Simulation summary

## isolated neutral La–Ta atom pair, ΔE = E_pair − ΣE_atom, lowest electronic state identified
scalar-relativistic ωB97M-V results
remark: not checked against measurements
interaction energy ΔE_int at 0.4 Å: 8659.6 eV
interaction energy ΔE_int at 0.45 Å: 5975.8 eV
interaction energy ΔE_int at 0.5 Å: 4270.4 eV
interaction energy ΔE_int at 0.6 Å: 2334.4 eV
interaction energy ΔE_int at 0.7 Å: 1332.4 eV
interaction energy ΔE_int at 0.8 Å: 788.2 eV

## In-Ga-Zn oxide (amorphous, 1:1:4 metal atomic ratio), In atom (bonded to 5 O; 3.58 Å from the defect) at an O vacancy holding two H (charge 0; as two H on metals; the missing O was bonded to 1 Ga and 2 Zn; nearest metals Zn at 1.8 Å, Zn at 1.9 Å, Ga at 2.4 Å, Zn at 3.3 Å and Ga at 3.3 Å)
r²SCAN results
remark: such values missed their lab check, which had only other elements; a learned potential made the glass
C_Q(¹¹⁵In): -233 MHz
quadrupolar asymmetry: 0.42